Simulation summary

Crystal, Space group, Case, Theory, Result
wurtzite AlN, P63mc, "S on N's site next to Zr on Al's site, charge 0, spin 1, about C3v symmetry, nucleus: Al with 3 N at 1.85 to 1.87 Å and 1 S at 2.19 Å, 3.77 Å from the atom with the most spin, mean of 3 alike", PBEsol on HSE06 geometries, ²⁷Al quadrupolar coupling constant 9.34 MHz; spin density integrated over the atom's Voronoi cell 0.025 electrons
α-Al2O3, -, "C_O-Ge_Al, charge 0, spin 1/2, about C1 symmetry, nucleus: Al with 5 O at 1.86 to 2.05 Å and 1 C at 2.03 Å, 2.03 Å from the atom with the most spin", HSE06, ²⁷Al quadrupolar coupling constant -6.48 MHz; quadrupolar asymmetry parameter ηQ 0.27; spin density integrated over the atom's Voronoi cell 0.041 electrons; PAW-sphere s spin population of the atom 0.008 electrons; integrated p spin density inside the atomic PAW sphere 0.015 electrons; integrated d spin density inside the atomic PAW sphere 0.008 electrons